Computed values

Calculations on one Ca atom on free-standing monolayer 1H-WSe2 with two neighbouring Se vacancies in the upper face (where it lands from above) with r2SCAN+rVV10 yield a Bader charge of Ca of 1.42 e, a Ca magnetic moment (Hirshfeld) of 0.01 μ_B, a spin moment of the whole cell (N↑ − N↓) of 2 μ_B, a minimum Ca–W separation of 3.08 Å and a minimum Ca–Se separation of 3.10 Å.
Calculations on vacancy-mediated calcium diffusion in cubic Ag (space group Fm3̄m) (substitutional on the Ag site, paired with V_Ag) with r²SCAN yield a QTAIM charge of Ca in the ground-state configuration of 1.38 e, a magnetic moment of Ca in the lowest-energy state of 0 μ_B, a defect relaxation volume in the ground state of 4.7 Å³ and a nearest calcium-silver separation in the lowest-energy state of 2.91 Å.
Calculations on Ca_Mo in tetragonal Mo₂N (space group I4₁/amd) with r²SCAN yield a Bader charge on Ca of 1.24 e, a μ(Ca) of 0 μ_B, a V_rel of 7.6 Å³ and a nearest Ca–N separation of 2.23 Å.
Calculations on one calcium atom on an unsupported 1T-TiS₂ monolayer with two sulfur vacancies, one on each side, at the closest possible distance (adatom at its binding site) with r2SCAN+rVV10 yield a Bader charge of Ca of 1.56 e, a minimum Ca–S separation of 2.68 Å and a minimum Ca–Ti separation of 3.17 Å.
Calculations on Ca_Si in hexagonal TaSi₂ (space group P6₂22) with r²SCAN yield a Bader charge on Ca of 1.10 e, a μ(Ca) of 0 μ_B, a V_rel of 14.6 Å³, a nearest Ca–Si separation of 2.70 Å and a nearest Ca–Ta separation of 2.78 Å.
Calculations on Be on Ga's site next to Ca on Ga's site in β-Ga2O3 (space group C2/m) (charge 0, on the Ga site with 4 O at 1.84 to 1.87 Å and the Ga site with 6 O at 1.94 to 2.08 Å, atom: Ca with 6 O at 2.15 to 2.43 Å, part of the defect) with r²SCAN yield a net Bader charge on Ca in the ground state of 1.57 e.
Calculations on Ca_Pd in hexagonal Pd₂Si (space group P6̄2m) (lowest-energy inequivalent site) with r²SCAN yield a Bader charge on Ca of 1.34 e, a μ(Ca) of 0 μ_B, a V_rel of 10.4 Å³, a nearest Ca–Pd separation of 2.81 Å and a nearest Ca–Si separation of 2.90 Å.
Calculations on an extra Ca atom in phosphosilicate glass with one P to eight Si (charge 0, mean over cells) with r²SCAN (remark: the glass is a bond-switching model) yield a Bader charge of Ca at the start of migration of 1.64 e, a total spin magnetic moment at the initial NEB endpoint of 0.0 μ_B, a distance from Ca to its nearest atom at the start of migration of 2.19 Å and a deformation energy of the glass, initial site of the hop of 7.04 eV.